Compound & Space group & Theory & Result \\
\hline
NiAu2GeO4 & P2/m & r²SCAN+U & computed volume deformation potential aV of the bandgap -1.32 eV; band gap pressure coefficient 7.9 meV per GPa; computed derivative of the smallest direct bandgap with respect to ln V -2.43 eV; magnetic moment increase Δμ/μ under 1% tensile volumetric strain 0.01 % \\
Au8(AsO4)7(PO4) & C2 & DFT-r2SCAN & computed volume deformation potential aV of the bandgap -1.20 eV; band gap pressure coefficient 57.1 meV per GPa \\